Calculated properties

(10-11) GB in Ru by LDA (VASP, on a learned potential's structure, mesh ang: 45) => grain boundary energy 0.63 J m-2